First-principles data

trigonal V₂N (divanadium nitride) (P3̄1m), point defect Irᵢ
functional: optB86b-vdW on r2SCAN geometries
remark: not checked against measurements
E_sol(Ir) vs. bulk Ir: 4.50 eV

α-cristobalite SiO₂(101) surface with 4.9 single silanol groups/nm², reaction O-GaMe2* + tBuOH → O-GaMe(OtBu)* + CH4 (co-reactant's ligand exchange; following O-H* + GaMe3 → O-GaMe2* + CH4; the grafted Ga is bonded to one O and one OH of the surface), 1.63 nm² supercell
functional: HSE06-D3(BJ)//r2SCAN+rVV10 with a ωB97M-V cluster correction
remark: r2SCAN+rVV10 missed its lab check on barriers
E(TS) − E(adsorbed reactants): 1.37 eV
barrier height measured from the separated reactants: 0.35 eV
activation barrier for the reverse reaction, starting from the adsorbed products: 1.33 eV

fluorinated monoclinic HfO2(-111), with 18.3 F per nm², surface F atom (bonded to Hf, and to Hf of the adsorbate; 0.5 Å above the adsorbate-free surface's top heavy atom) beside intact adsorbed HfCp(NMe2)3, coverage 0.76 per nm²
functional: r2SCAN+rVV10
remark: the surface is metastable, as it has a lower form; a bond of the surface opens
d_F-Hf: 1.99 Å
distance from surface F to the bonded Hf atom of the adsorbate: 2.38 Å

zinc blende SiGe, point defect Fe_Si, an ordered alloy, charge -1, spin 5/2, about Td symmetry, nucleus: Ge with 4 Si at 2.39 to 2.40 Å, 6.06 Å from the atom with the most spin, mean of 12 alike
functional: PBEsol on HSE06 geometries
remark: the ground state is unsure
local spin population from Voronoi analysis: 0.021 electrons

perovskite BaTiO₃ with 4 K on the Ba site and 4 Nb on the Ti site in 8 formula units, one SQS, cell shape and volume relaxed to zero stress, space group Cc
functional: r2SCAN+rVV10
remark: not checked against measurements
effective coordination number (ECoN) of K: 11.9
largest potassium shift from the ideal position: 0.11 Å
mean Ti–X distance (X = bonded atom): 1.938 Å
smallest nearest-neighbor distance around Ti: 1.789 Å
effective coordination number (ECoN) of Ti: 4.8
largest titanium shift from the ideal position: 0.22 Å

gas-phase oxidative addition of H₂S to MoCl₄ to form MoH(SH)Cl₄
functional: r2SCAN-D4//ωB97X-D3(BJ)
remark: the same calculation in ωB97M-V missed its lab check on activation energies
enthalpy of the singlet transition state relative to the separated reactants at 298 K: 84.6 kJ/mol

a-InZnO (In:Zn = 5:1), O atom (bonded to 3 In and 1 Zn; 3.47 Å from the defect) at an O vacancy (charge 0; the missing O was bonded to 2 In and 1 Zn; nearest metals Zn at 1.7 Å, In at 2.1 Å, In at 2.5 Å, Zn at 2.7 Å and In at 3.0 Å)
functional: HSE06 on r2SCAN geometries
remark: such values missed their lab check; a learned potential made the glass; it may ionize in a larger cell
C_Q (e²qQ/h) of ¹⁷O: 3.50 MHz

pristine rutile TiO₂(110), ligand transfer O* + MoF6 → O-MoF5* + F*, which hands F to a top Ti atom (originally bonded to 5 O), 1.15 nm² surface cell
functional: transition-state theory on HSE06-D3(BJ)//r2SCAN+rVV10
remark: not checked against measurements; a barrierless path may exist; sensitive to the slab's thickness
log10 of the rate per vacant site in s⁻¹ for barrier crossing from the gas phase, 1 Torr and 250 °C: 4.3
log10 of the rate per vacant site in s⁻¹ for barrier crossing from the gas phase, 1 Torr and 350 °C: 3.8

near-interface trivalent germanium (two Ge back bonds, one O back bond), Al₂O₃ on Ge(001), 0.9 Å into the Ge from interface 1, the upper (001) face of Ge against Al2O3, total charge 0, reaction: Ge• + HF → Ge-F + H
functional: r2SCAN+rVV10
remark: one path at one site in one model; not checked against measurements
energy of the separated products relative to the separated reactants: 0.81 eV

B3-type AlN with cation-site occupancies of 4.17% Ca and 4.17% Sn, σ = 0, single SQS configuration, Al₄₄Ca₂Sn₂N₄₈
functional: HSE06 on r2SCAN+rVV10 geometries
remark: not checked against measurements
valence band top measured from that of the wurtzite phase, using anion alignment: 0.60 eV
conduction band edge position relative to the wurtzite conduction band edge, aligned at the anions: -0.55 eV

amorphous In-Ga-Zn-O (In:Ga:Zn = 3:2:1), In atom (bonded to 5 O at 2.09 to 2.17 Å), defect-free, melt-quenched sample 7
functional: LAK on r2SCAN geometries
remark: such values missed their lab check, which had only other elements; a learned potential made the glass
C_Q (e²qQ/h) of ¹¹⁵In: 286 MHz

gaseous GeF4(py), name: tetrafluoro(pyridine)germanium
functional: G0W0@ωB97X-D3(BJ)//ωB97X-D3(BJ)
ionization energy of occupied level 1, counted from the highest, degenerate levels grouped: 10.9 eV
ionization energy of occupied level 2, counted from the highest, degenerate levels grouped: 11.8 eV
ionization energy of occupied level 3, counted from the highest, degenerate levels grouped: 12.5 eV
ionization energy of occupied level 4, counted from the highest, degenerate levels grouped: 13.7 eV
ionization energy of occupied level 5, counted from the highest, degenerate levels grouped: 14.2 eV
ionization energy of occupied level 6, counted from the highest, degenerate levels grouped: 14.4 eV

hexagonal ZnO (zinc oxide) (P6₃mc), Cu_Zn at an a-type edge threading dislocation, Burgers vector 1/3⟨11-20⟩, line along [0001], glide plane (1-100), core structure: 8 ring, one defect per 10.4 Å of line
functional: r2SCAN
shortest bond length of Cu at the dislocation core in the 0 charge state: 1.83 Å
q_Löwdin(Cu) at the dislocation core, defect charge q = 0: 1.06 e
Hirshfeld μ(Cu), core site, charge state 0: 0.56 Bohr magnetons
core-centre distance of the minimum-energy site, charge 0: 0.7 Å
Voronoi excess volume, before segregation, of its most favourable core site at charge 0: 4.4 %

amorphous In-Ga-Zn-O (In:Ga:Zn = 4:1:1), In atom (bonded to 5 O; to 4 O without the defect; 2.70 Å from the defect) at an O vacancy holding two H (charge +2; as one H on metal and a hydroxyl; the missing O was bonded to 4 In; nearest metals In at 2.1 Å, In at 2.3 Å, In at 2.5 Å, In at 2.6 Å and Ga at 3.3 Å)
functional: LAK on r2SCAN geometries
remark: such values missed their lab check, which had only other elements; a learned potential made the glass; the sign means little, as η is near 1
C_Q (e²qQ/h) of ¹¹⁵In: 275 MHz

reaction Ir(cod)(Cp)* → Ir(cod)* + (Cp)* on Ir(100), cod: 1,5-cyclooctadiene
functional: harmonic transition-state theory on RPBE//rev-vdW-DF2
remark: DFT didn't follow the whole path
log10 k_f(200 °C) in s⁻¹: 10.4
log10 k_f(300 °C) in s⁻¹: 10.7
log10 k_f(400 °C) in s⁻¹: 10.9
log10 of the reverse rate coefficient in s⁻¹ per surface site at 300 °C, for unit coverages of the reacting species: -17.7
log10 of the probability of reaction per surface impingement from the gas at 300 °C: -6.4

pristine AlN(101̄0), ordered monolayer of the phosphonic acid C12H11O3P (R-PO(OH)2 → RPO3H* + H*, R = biphenyl-4-yl, H* on a surface anion)
functional: r2SCAN+rVV10 on rev-vdW-DF2 geometries
remark: this kind of calculation missed its lab check; at one density or more, protons moved, so the layer isn't quite the equation's product; at one density or more, the molecules pull a cation off the surface, and may etch it
packing density with the lowest energy per molecule among 2.59, 3.24 and 4.32: 3.24 molecules/nm²

a Ga dangling bond (backed by three N) near the interface of SiO2 on the polar faces of GaN, 0.7 Å into the GaN from interface 1, the Ga face, (0001), of GaN against SiO2, total charge 0, reaction: among the atoms of Ga-H + HF, a step that breaks Ga-H and F-H and forms Ga-F, Ga-H and H-H
functional: r2SCAN+rVV10
remark: one path at one site in one model; a more direct path may be much lower; an end point may not be fully relaxed; the path dips below its start; not checked against measurements
activation energy of the forward reaction: 0.18 eV

unsupported 6-cation-layer ZrO₂ (100) slab cleaved from the centrosymmetric orthorhombic Pbcn phase, orientation given in the axes of a 5.0 × 5.6 × 5.2 Å cell, both faces clean
functional: HSE06 on r2SCAN+rVV10 geometries
remark: this method missed its lab check; the Pbcn crystal isn't quite a minimum; it may have no barrier to the lower form; only metastable; the k-mesh can miss a band edge
ionization energy (IE) from the bulk VBM to the mean vacuum level of the two faces: 8.66 eV

cubic TiN (titanium nitride) (Fm3̄m), brittle cleavage along a (100) sheet of Cr solutes occupying Ti lattice sites, Cr at 2.79 atoms per nm² = 1 per 4 primitive cells of the plane, no net charge, fracture between atomic planes spaced 2.12 Å, Ti+N-terminated on both sides
functional: r2SCAN
cleavage stress σ at an opening of 2.2 Å (unrelaxed): 2.45 GPa

zinc-blende InP (F-43m), P on In's site next to S on P's site, charge +1, C3v symmetry, local vibrational mode: the 4th highest of 6 found about its light atoms, mostly of atoms other than the defect's P and S, in a phonon gap
functional: r2SCAN
remark: further local modes may be missing
fraction of the mode's kinetic energy on one P atom 2.27 Å from the defect P (largest among 3 such atoms): 0.30
2nd largest fractional contribution to the kinetic energy of the mode among the 3 phosphorus atoms 2.27 Å from the defect's phosphorus atom: 0.30
fraction of the mode's kinetic energy on one P atom 2.27 Å from the defect P (3rd largest among 3 such atoms): 0.29

4H-SiC (P63mc), interstitial C next to interstitial O, net spin 0 μB at charge +2 and 1 μB at charge +1
functional: HSE06
remark: such values missed their lab check
ΔE_rel at q = +2, initial geometry q = +1: 0.43 eV
Huang–Rhys factor on the q = +2 potential energy surface, starting from the q = +1 structure: 5.4
ħω_eff, charge state q = +2, along the +2/+1 configuration coordinate: 74 meV
ΔE_rel at q = +1, initial geometry q = +2: 0.43 eV
Huang–Rhys factor on the q = +1 potential energy surface, starting from the q = +2 structure: 5.4
ħω_eff, charge state q = +1, along the +2/+1 configuration coordinate: 73 meV

an N dangling bond (backed by two Si) near the interface of Si3N4 on the polar faces of Al0.25Ga0.75N, 4.8 Å into the amorphous Si3N4 from interface 2, the N face, (000-1), of Al0.25Ga0.75N against Si3N4, total charge +1, reaction: N-H + H on an anion → bare N + H2
functional: HSE06
remark: one path at one site in one model; the path dips below its start; not checked against measurements
initial-state energy relative to an isolated neutral dangling bond, gas-phase H₂ and a hole at the valence-band maximum of Al₀.₂₅Ga₀.₇₅N: -5.00 eV

O-site C with added F close to the a-Al₂O₃/a-InGaZnO₄ interface, at a depth of 1.2 Å in amorphous InGaZnO₄ from interface 1
functional: HSE06
remark: one site in one model; this method missed its lab check
isotropic C1̄3 HFC of the atom with the most spin, q = +4: 467.9 MHz

monoclinic YAl₃N₄ (Cm), point defect Ruᵢ, atomically ordered alloy
functional: G₀W₀@r2SCAN + r2SCAN relaxation energies
remark: a lower state may be missing; less sure for a partly filled d or f shell; the host's gap may be too narrow; the guest may have taken a host atom's site; not converged with the cell's size; not checked against measurements
(+1/+2) CTL above the VBM: 1.87 eV

Si₂H₆* → 2 SiH₃* step on the Si-terminated NiSi₂(111) surface at a precoverage of 5.2 CH₂CHCH₂ per nm², surface cell area 1.15 nm²
functional: rev-vdW-DF2
remark: this method missed its lab check on clean surfaces' barriers; the surface itself rearranges; the layer rearranges into a lower form than its reference; the layer has a lower arrangement that the search missed; counts from the reactant's rearranged layer; the search may have missed a lower arrangement of the layer; no saddle, and the path may rise further
top of the proposed energy profile, referenced to the adsorbed reactant: 2.92 eV

amorphous In-Ga-Zn-O (In:Ga:Zn = 3:1:2), O atom (bonded to 1 Ga and 2 Zn; 3.02 Å from the defect) at an O vacancy with one H 3.6 Å away (charge -1; as H on metal; the missing O was bonded to 3 In and 1 Ga; the metals nearest to the vacant site are Zn at 1.5 Å, Ga at 1.6 Å, In at 2.5 Å, Zn at 2.8 Å and Zn at 3.5 Å)
functional: LAK on r2SCAN geometries
remark: such values missed their lab check; a learned potential made the glass; it may ionize in a larger cell; metals trap two of the electrons, and in HSE06 such forms are almost never as stable as charge +1
C_Q (e²qQ/h) of ¹⁷O: 4.91 MHz

HfZrO₄ (HZO) (Pc), La_Zr–v_O pair, polar orthorhombic phase, Hf and Zr in alternate (001) planes, charge 0, spin 1/2, on the O site with 1 Hf and 2 Zr at a mean 2.11 Å, about C1 symmetry, nucleus: Hf with 7 O at 2.03 to 2.26 Å, 3.51 Å from the atom with the most spin
functional: HSE06
remark: the isotropic part lacks core polarization
Hf-177 isotropic HFCC: 21.8 MHz
¹⁷⁷Hf dipolar HFC A_dip (A∥ = A_iso + 2A_dip): 0.69 MHz

a-InGaO (In:Ga = 2:1), O atom (bonded to 1 In and 2 Ga; 2.95 Å from the defect) at interstitial H (charge +1; as a hydroxyl; nearest metals Ga at 2.2 Å, Ga at 2.5 Å, In at 2.7 Å, In at 2.8 Å and Ga at 2.8 Å)
functional: r2SCAN
remark: such values missed their lab check; a learned potential made the glass
C_Q (e²qQ/h) of ¹⁷O: 6.25 MHz
electric field gradient asymmetry parameter: 0.18

the reaction H2* → 2 H* on Al-terminated γ-TiAl(110) precovered with 7.3 I per nm², 1.37 nm² cell
functional: r2SCAN+rVV10//rev-vdW-DF2
remark: the same calculation in rev-vdW-DF2 missed its lab check on clean surfaces' barriers; the surface itself rearranges; counts from the reactant's rearranged layer; the search may have missed a lower arrangement of the layer; may include a further rebuilding of the surface; the saddle is mainly another motion than the bond's breaking; the slab's lower magnetic state isn't used; it binds differently on the clean surface
TS energy shift, covered minus clean surface, gas-referenced: -0.08 eV

a-InZnO (In:Zn = 2:1), In atom (bonded to 6 O at 2.13 to 2.30 Å), defect-free, melt-quenched sample 5
functional: LAK on r2SCAN geometries
remark: such values missed their lab check, which had only other elements; a learned potential made the glass
C_Q (e²qQ/h) of ¹¹⁵In: -109 MHz

amorphous Ga2O3, O atom (neighbours Ga at 1.83 Å (which has 4 O), Ga at 1.88 Å (5 O), Ga at 2.03 Å (5 O)), defect-free, quenched sample 5, 1 eV broadening, energy scale calibrated to ZnO's measured peak
functional: r2SCAN with a full core hole
remark: not checked against measurements; a learned potential made the glass
σ_peak (O K-edge absorption, 1st of 3 peaks): 1.05 Mb
σ_abs at O K-edge peak 2 of 3: 0.82 Mb
O K-edge absorption cross section at the 3rd of 3 peaks: 0.44 Mb

one selenium atom on free-standing monolayer hexagonal BN with a four-atom pore made by removing one B and its three neighbours
functional: r2SCAN+rVV10
remark: r2SCAN+rVV10 missed the one such barrier measured; bonds of the sheet break open; only between two bound sites, not for getting free; leaving the opening costs more
penetration barrier through the sheet from the landing site: 1.02 eV